First-principles data

We ran r²SCAN on Bi substituting for Sn in SnSSe [I41md] (1 in 8) and found that its unit cell dimension a is 7.593 Å, its unit-cell edge length c is 10.78 Å, its average distance from the dopant site to its 6 nearest neighbors is 2.806 Å and its lattice volume change on a per-atom basis is 1.772 %.
When a Nb_Ta center (next to 3 S and 3 Se) in trigonal S2 Se2 Ta1 W1 [P3m1, #156] (1 out of 6) is calculated with optB88-vdW, the density of electronic states g(E) within roughly 0.4 eV on either side of the Fermi level is 0.350 states/eV per atom.
We ran PBEsol+D3(BJ) on the (0001) surface of In2S3 [R-3c] (11.9 Å film) and found that its E_vac − E_VBM is 6.72 eV.
We ran LDA on a Ti_Sn center in monoclinic Pt1 S3 Se1 Sn1 [Pm, #6] (1 out of 4) (remark: doubtful: it includes the strain energy of another functional's geometry) and found that its ΔE_sub is -2.11 eV.
We ran vdW-DF-C09 on a (010)-oriented surface of monoclinic As3 Ga1 In2 [Cc, #9] (d_slab = 19.0 Å) and found that its CBM depth below vacuum is 4.36 eV.
When a Sn_Al center in hexagonal Al1 C2 Sb1 Ti4 [P-6m2, #187] (1 out of 4) is calculated with GGA-PBEsol, the unit cell dimension a is 3.126 Å, the unit-cell edge length c is 13.43 Å, the average distance from the dopant site to its 12 nearest neighbors is 3.014 Å and the lattice volume change on a per-atom basis is 0.691 %.
We ran GGA-PBEsol on a sheet of As2SeS2 (remark: doubtful: it includes the strain energy of another functional's geometry) and found that its heat of formation is -0.06 eV/atom.
We ran GGA-PBE on a (0001)-oriented slab of Ga1 P1 (around 13 Å in thickness) and found that its computed band gap is 0.00 eV.